Calculated properties

compound  space group  system  method  remark  surface energy [J/m2]  observed
ordered PtGe0.5Si0.5  P4mm  (1 1 0) slab, d_slab = 4.9 Å  GGA-PBE  doubtful: it includes the strain energy of another functional's geometry  0.50  -
Ag2Ni3Sn2  C2/m  (0 0 1) slab, d_slab = 15.2 Å  r²SCAN  doubtful: it includes the strain energy of another functional's geometry  1.15  -
AuSn2  Fm-3m  (1 1 1) slab, d_slab = 15.4 Å  DFT-LDA  doubtful: it includes the strain energy of another functional's geometry  0.57  -
rock-salt AgCl  Fm-3m  (001) surface, 11.2 Å film  r²SCAN  doubtful: it includes the strain energy of another functional's geometry  0.24  -
Ru3Rh  Cmcm  (0 0 1) slab, d_slab = 4.3 Å  GGA-PBEsol  doubtful: it includes the strain energy of another functional's geometry  2.86  -
TlBiS2  R-3m  (11-20) slab, d_slab = 6.2 Å  MACE-MPA-0 (machine-learned potential)  -  0.46  -
TiNbMo2  Imm2  (010) surface, 6.7 Å film  GGA-PBEsol  doubtful: it includes the strain energy of another functional's geometry  2.87  -
CsK  P4/mmm  (110) surface, 12.2 Å film  GGA-PBEsol  -  0.09  -
Pb5SSe2Te2  R3m  (11-20) slab, d_slab = 6.6 Å  GGA-PBEsol  -  0.49  -
MgBe2As2  P-3m1  (11-20) slab, d_slab = 15.1 Å  r²SCAN  -  0.77  -
ω-Zr  -  (0001) slab, d_slab = 11.4 Å  GGA-PBE  doubtful: it includes the strain energy of another functional's geometry  2.05  Zr (α (hcp), P63/mmc): mean surface energy = 1.9 J/m²
WNbO4  Cmmm  (0 1 0) slab, d_slab = 14.1 Å  GGA-PBE  doubtful: it includes the strain energy of another functional's geometry  0.99  -
HfTa2C3  P-3m1  (10-10) slab, d_slab = 5.5 Å  revPBE  doubtful: it includes the strain energy of another functional's geometry  3.74  -
Li2AgCd  F-43m  (1 1 0) slab, d_slab = 11.4 Å  SevenNet-0 (machine-learned potential)  -  0.57  -
CsCl-type CoAl  -  (1 1 0) slab, d_slab = 10.0 Å  GGA-PBEsol  -  2.41  -
SrInAl2Sb  P3m1  (11-20) slab, d_slab = 9.0 Å  DFT-LDA  doubtful: it includes the strain energy of another functional's geometry  0.63  -
HfO2  P4_2/nmc  (1 0 0) slab, d_slab = 3.6 Å  MACE-MPA-0 (machine-learned potential)  -  0.90  -
CoNiGeSi  P2_1/m  (0 0 1) slab, d_slab = 17.5 Å  MACE-MPA-0 (machine-learned potential)  -  1.38  -
PdNiSi2  Pmn2_1  (1 0 0) slab, d_slab = 11.9 Å  DFT-LDA  doubtful: it includes the strain energy of another functional's geometry  1.78  -
pyrite-type PdSe2  -  (0 0 1) slab, d_slab = 12.5 Å  RPBE  doubtful: it includes the strain energy of another functional's geometry  0.01  -
In  Im-3m  (001) surface, 7.4 Å film  GGA-PBEsol  -  0.46  In (phase not stated): mean surface energy = 0.674 J/m² (high temperature, printed temperature unit doubtful)
Pd  Fm-3m  (1 1 1) slab, d_slab = 13.4 Å  EAM (force field)  -  1.22  Pd (fcc, Fm-3m): mean surface energy = 2.1 J/m²
Nb  Im-3m  (1 1 1) slab, d_slab = 6.6 Å  EAM (force field)  -  2.50  Nb (Im-3m): mean surface energy = 2.1 J/m² (high temperature, printed temperature unit doubtful)
Mg2SnSiN4  I-4  (1 0 0) slab, d_slab = 11.8 Å  PBE+D3  doubtful: it includes the strain energy of another functional's geometry  3.07  -